Computed values

a-GaZnO (Ga:Zn = 1:5), Zn atom (bonded to 4 O; 2.42 Å from the defect) at an O vacancy (charge +2; the missing O was bonded to 1 Ga and 3 Zn; nearest metals Zn at 2.2 Å, Zn at 2.4 Å, Zn at 2.8 Å, Ga at 2.9 Å and Ga at 3.1 Å); HSE06 on r²SCAN geometries (remark: such values missed their lab check; a learned potential made the glass; includes a lasting rearrangement of the glass); C_Q (e²qQ/h) of ⁶⁷Zn: 23.7 MHz